compound	space group	case	method	remark	result	experiment
Ag1 Cd2 Ga1 S4	I4̄2m, tetragonal	-	DFT (r2SCAN)	-	vibrational Helmholtz free energy at 50 K 33 meV per atom; vibrational Helmholtz free energy at 100 K 28 meV per atom; vibrational Helmholtz free energy at 200 K 6 meV per atom; vibrational Helmholtz free energy at 298 K -26 meV per atom; vibrational Helmholtz free energy at 600 K -166 meV per atom; vibrational Helmholtz free energy at 1000 K -410 meV per atom	-
BaI2	P-62m	-	r²SCAN+rVV10	-	energy above the convex hull 0.0 meV per atom; E_coh 3.81 eV atom⁻¹; mass density 5.22 g cm⁻³; spin-orbit-corrected formation energy per atom -2.078 eV atom⁻¹	BaI2 (Pnma): cohesive energy 237 kcal/mol, density 5.15 g/cm³ (printed as specific gravity), formation enthalpy -602 kJ/mol (298 K)
cesium hexaiodostannate(IV)	Fm3̄m, cubic	-	r²SCAN with spin–orbit coupling	The undoped crystal's own electrons and holes change the coefficient by 10 μV/K or more up to 10¹⁸ per cm³ at 300 K, up to 10¹⁹ at 600 K and up to 10²⁰ at 900 K, and the second set's often at heavier doping and lower temperature too. Those values, of which some even have their sign reversed, hang on the gap, and on giving electrons and holes the same relaxation time. r2SCAN usually makes a gap too narrow. HSE06 gives these bands a gap of 0.64 eV	thermoelectric power of the undoped crystal at room temperature -195 μV/K; thermoelectric power of the undoped crystal at 600 K -115 μV/K; thermoelectric power of the undoped crystal at 900 K -96 μV/K	-
anatase titania	I4₁/amd, tetragonal	electron transport	PBEsol on HSE06 bands	The power factor isn't converged with the carriers' mesh of wavevectors	conductivity effective mass m*a (300 K) 0.45 m_e; m*_cond (∥ c, 300 K) 3.6 m_e	-
RbMgBO3	P213	at 300 K	DFT (r2SCAN)	-	phonon frequency at which cumulative κ_lat reaches 50% of the total 44 cm^-1; phonon frequency at which cumulative κ_lat reaches 90% of the total 136 cm^-1	-
K3SbSe4	R3c	-	r²SCAN and r²SCAN+rVV10	-	highest polar LO phonon frequency 261 cm^-1	-
Ag1 Ge1 La3 Te7	P6₃, hexagonal	T = 300 K	r²SCAN+rVV10	-	50% thermal conductivity accumulation frequency at 100 nm grain size 28 cm^-1; 90% thermal conductivity accumulation frequency at 100 nm grain size 77 cm^-1	-
CsCl-type IrAl	-	-	DFT (r2SCAN)	-	energy below which phonons contribute half of the electrical resistivity at 77 K 14 meV	-
half-Heusler TmNiSb	-	-	hybrid DFT (HSE06)	-	electronic part of the relative permittivity (εel) 15.0; refraction index 3.87; linear birefringence 0.000; below-gap reflectance 0.347; electronic polarizability volume 12.0 Å³ per formula unit	-
Cd1 Cu2 S2 Se2 Si1	C2, monoclinic	-	DFT (r2SCAN)	signs depend on the cell's orientation	piezoelectric coefficient d14 -0.7 pC/N; piezoelectric coefficient d16 4.1 pC/N; piezoelectric coefficient d21 2.6 pC/N; piezoelectric coefficient d22 0.7 pC/N; piezoelectric coefficient d23 -2.9 pC/N; piezoelectric coefficient d25 -2.8 pC/N	-
Cu2 K1 Se2	I4/mmm, tetragonal	-	DFT (r2SCAN)	-	electron-phonon resistivity at 300 K 46 micro-ohm cm	-
Bi1 Mg2 O6 Y1	R3, rhombohedral	T = 600 K	DFT (r2SCAN)	-	lattice thermal conductivity (κl) along [100] 3.7 W/m-K; lattice thermal conductivity κl in the b direction 3.7 W/m-K; κL along c 3.5 W/m-K	-